Q: What does r2SCAN+U give for BaMn2Fe4O11 (barium manganese iron oxide) in Cc, no. 9?
A: The net magnetization is 0.33 μ_B/atom.